When (CH3)2NNH2(ads) → N(CH3)2(ads) + NH2(ads) on ethylbenzene-precovered Mo(110) (1.7 PhEt per nm²) (1.75 nm² cell, PhEt: ethylbenzene) is calculated with RPBE//rev-vdW-DF2 (remark: the search may have missed a lower arrangement of the layer; the reactant is unbound in this method, so this means little), the energy barrier for the surface reaction from the adsorbed initial state is 0.48 eV.

When the reaction Ir(EtCp)(CO)2* → Ir(cyclo[C(CHCH3)CHCHCHCH])(CO)2* + H* on Ir(111) precovered with 5.6 NH per nm² (1.61 nm² cell) is calculated with r2SCAN+rVV10//rev-vdW-DF2 (remark: the same calculation in rev-vdW-DF2 missed its lab check on clean surfaces' barriers; the layer rearranges into a higher form than its reference, and a lower one may exist; an adsorbate's ring lies on the surface, and has nearly left its metal; the layer has a lower arrangement that the search missed; the search may have missed a lower arrangement of the layer), the energy barrier for the surface reaction from the adsorbed initial state is 0.74 eV.

When the elementary step CH2C* + * → CHC* + H* on Rh(100) is calculated with RPBE//rev-vdW-DF2, the energy barrier for the surface reaction from the adsorbed initial state is 0.59 eV.

We ran RPBE//rev-vdW-DF2 on the reaction Ru(cymene)(tmm)* → Ru(tmm)* + cymene* on Ru(0001) precovered with 1.9 tmm per nm² (1.59 nm² cell, cymene: p-cymene, tmm: trimethylenemethane) (remark: DFT didn't follow the whole path; the reactant is unbound in this method, so this means little) and found that its energy barrier for the surface reaction from the adsorbed initial state is 1.92 eV.